Calculated properties

* polar orthorhombic (Pca21) ZrO2 with Al on 6.25% of the cation sites and compensating vacancies on 1.56% of the O sites, (111) film at +2% biaxial strain, one quasi-random Zr30Al2O63 cell: DFT (PBEsol) (remark: not checked against measurements; the polar phase is strongly distorted) unit-cell dimension a 5.285 Å, unit-cell dimension along the b axis 5.067 Å, c lattice parameter 5.074 Å
* (110) superlattice composed of the perovskites SrTiO₃ and CaZrO₃, 1 and 1 cation planes in turn, stress-free, space group Ccc2, pseudocubic axes a ≤ b: DFT-LDA (remark: not checked against measurements) length of lattice vector a 3.887 Å, length of lattice vector b 3.887 Å, unit cell parameter c 4.007 Å, V/f.u. 60.56 Å3, average cation–anion–cation bond angle between linked octahedra 152.3 deg, maximum lattice angle deviation from 90° 0.1 deg